DFT results

Q: What does HSE06 give for Hf2Zr3Ti5Zn10 in I4mm, tetragonal (remark: doubtful: it includes the strain energy of another functional's geometry)?
A: The mixing energy relative to HfZr4Zn5 and HfTi4Zn5 in the P4/mmm structure is 10.58 meV per atom.